With mTASK, we obtain for NaCd2InSe3S (Cm) an electron effective mass of 0.26 m₀. With DFT-r2SCAN, we obtain for ZnGa2STe2Se (P1) an electron effective mass of 0.23 m₀. Calculations on ordered Ga0.75Al0.25As0.5Sb0.5 (Pmm2) with DFT-r2SCAN (remark: doubtful) yield an electron effective mass of 0.14 m₀. With DFT-PBEsol, we obtain for LuTaN2O (Ima2) an electron effective mass of 0.51 m₀. Calculations on KInO2 (P-3m1) with rMGGAC yield an electron effective mass of 0.35 m₀. Calculations on Rb3AuI2 (I4/mmm) with r2SCAN-L yield an electron effective mass of 0.63 m₀. Calculations on In2Al3GaP6 (P1) with SCAN+rVV10 yield an electron effective mass of 0.34 m₀. With rVV10, we obtain for ordered HgBr0.25Cl1.25I0.5 (Fmm2) an electron effective mass of 0.18 m₀. With DFT-r2SCAN, we obtain for PbPO2Br (I4mm) an electron effective mass of 0.60 m₀. With DFT (LDA), we obtain for ScInTeS5 (P1) an electron effective mass of 1.10 m₀. With DFT (LDA), we obtain for HfZrTiS6 (Cm) (remark: doubtful) an electron effective mass of 0.68 m₀. Calculations on Al2CN2O2 (P63/mmc) with HLE16 yield an electron effective mass of 1.81 m₀. Calculations on K2ZrTeO6 (Fm-3m) with r2SCAN+D3(BJ) yield an electron effective mass of 0.41 m₀. Calculations on Ga2AlNP2 (I-4m2) with DFT-PBEsol yield an electron effective mass of 0.15 m₀. Calculations on dimagnesium iron hexahydride (Fm-3m) (pressure: 5 GPa) with DFT-r2SCAN yield an electron effective mass of 0.92 m₀. Calculations on CaZnAsCl (R-3m) with r2SCAN+D3(BJ) yield an electron effective mass of 0.17 m₀. Calculations on CsCaSbCl6 (P312) with v2-sregTM yield an electron effective mass of 1.30 m₀. With DFT-r2SCAN, we obtain for ordered Sr2Mg0.5Cd0.5PAs (Pm) an electron effective mass of 0.30 m₀. With AK13, we obtain for ordered AlP0.25As0.75 (I-42m) an electron effective mass of 0.39 m₀. Calculations on KInH2F4 (I422) with DFT-r2SCAN yield an electron effective mass of 0.90 m₀. Calculations on RbLiTeF6 (P312) with DFT-HSE06 yield an electron effective mass of 1.17 m₀. With DFT-PBEsol, we obtain for SrSe3 (P-421m) an electron effective mass of 0.46 m₀. With DFT-HSE06, we obtain for SrMgTe2 (R-3m) an electron effective mass of 0.32 m₀. Calculations on CsCaIrH6 (F-43m) with rev-vdW-DF2 yield an electron effective mass of 0.95 m₀.